Simulation summary

We ran DFT-PBEsol on AlBP$_2$ (P$\bar{4}$m2) and found that its m$_h$* (harmonic average over directions) is 0.313 m_e, its polycrystalline shear modulus in the Voigt-Reuss-Hill approximation is 74.60 GPa, its polycrystalline Young's modulus (Hill) is 184.2 GPa, its C$_{11}$ is 223.4 GPa and its C$_{12}$ is 32.63 GPa.
Experimentally, NaI (Fm-3m) at ambient pressure has a C11 of 29.31 GPa (single crystal, 293 K, ultrasonic). Experimentally, NaI (NaCl structure, Fm-3m) at ambient pressure has a Young's modulus of 21.85 GPa (polycrystal, 298 K, Voigt-Reuss-Hill average of single-crystal constants, from single-crystal elastic constants). Experimentally, NaI (cubic, Fm-3m) at ambient pressure has a shear modulus of 8.5 GPa (293 K, polycrystal average from single-crystal data) and a C12 of 9.12 GPa (single crystal). We ran DFT-PBEsol on NaCl-type NaI (pressurized to 0.5 GPa) and found that its m$_h$* (harmonic average over directions) is 0.707 m_e, its polycrystalline shear modulus in the Voigt-Reuss-Hill approximation is 10.14 GPa, its polycrystalline Young's modulus (Hill) is 26.01 GPa, its C$_{11}$ is 42.88 GPa and its C$_{12}$ is 8.52 GPa.
When LiF (lithium fluoride) is calculated with WC (remark: doubtful: the pseudopotential, basis or grid may have caused an error), the m$_h$* (harmonic average over directions) is 2.509 m_e.
Measurements on CdTe (F-43m) find a hole mass of 0.66 m_e (zincblende). When CdTe (cadmium telluride) is calculated with RPBE, the m$_h$* (harmonic average over directions) is 0.165 m_e.
When HfSiC2 (P3m1) is calculated with DFT-PBEsol (remark: doubtful), the m$_h$* (harmonic average over directions) is 0.976 m_e.
We ran DFT-PBEsol on nitratine (NaNO$_3$) (R$\bar{3}$c) (pressurized to 2.5 GPa) (remark: doubtful) and found that its m$_h$* (harmonic average over directions) is 6.498 m_e.
We ran DFT (LDA) on LiMgAs (F-43m) (at 20 GPa) and found that its m$_h$* (harmonic average over directions) is 0.317 m_e.
In the lab, unstrained CdS (P63mc) shows a hole mass of 0.8 m_e (density-of-states). When cubic CdS (F$\bar{4}$3m) (under biaxial strain of +2.4% in the (001) plane) is calculated with DFT-PBEsol, the m$_h$* (harmonic average over directions) is 0.259 m_e and the mean biaxial stress (tension positive) is 1.071 GPa.
We ran DFT-r2SCAN on antifluorite Rb$_2$Se (Fm$\bar{3}$m) (pressurized to 1 GPa) (remark: doubtful) and found that its m$_h$* (harmonic average over directions) is 2.467 m_e.
We ran GLLB-SC on wurtzite MgSe (P63mc) and found that its m$_h$* (harmonic average over directions) is 0.614 m_e.
In the lab, unstrained GaP (sphalerite, F-43m) shows a hole mass of 0.67 m_e. We ran rSCAN on GaP (gallium phosphide) (under biaxial strain of +1.5% in the (001) plane) and found that its m$_h$* (harmonic average over directions) is 0.214 m_e, its E(ε) − E(0) is 4.176 meV atom⁻¹ and its mean biaxial stress (tension positive) is 2.153 GPa.
Experimentally, unstrained SiC (3C, F-43m) has a hole mass of 0.45 m_e. We ran RPBE on 3C-SiC (under biaxial strain of +1.5% in the (110) plane) and found that its m$_h$* (harmonic average over directions) is 0.487 m_e, its E(ε) − E(0) is 7.631 meV atom⁻¹ and its mean biaxial stress (tension positive) is 7.572 GPa.
We ran DFT-PBEsol on rock-salt BaS (Fm$\bar{3}$m) (ε$_{biax}$ = +2% in the (001) plane, all other strains zero) and found that its m$_h$* (harmonic average over directions) is 0.545 m_e, its E(ε) − E(0) is 8.177 meV atom⁻¹ and its mean biaxial stress (tension positive) is 2.131 GPa.
We ran GLLB-SC on ordered In$_{0.5}$Al$_{0.5}$P (P$\bar{4}$m2) (lattice parameters set to GaAlP$_2$ values) and found that its m$_h$* (harmonic average over directions) is 0.318 m_e.
When Cu4I3Br (P-43m) is calculated with DFT-PBEsol, the m$_h$* (harmonic average over directions) is 0.386 m_e, the polycrystalline shear modulus in the Voigt-Reuss-Hill approximation is 15.16 GPa, the polycrystalline Young's modulus (Hill) is 41.28 GPa, the frequency of the highest optical mode at Γ in the computed cell is 157.1 cm-1, the energy of mixing ΔE$_{mix}$ (reference states: CuBr and CuI, both in space group F$\bar{4}$3m) is 6.421 meV atom⁻¹ and the polycrystalline Poisson's ratio ν (Hill average) is 0.361.
We ran DFT-PBE on Ga$_3$BP$_4$ (P$\bar{4}$3m) and found that its m$_h$* (harmonic average over directions) is 0.317 m_e.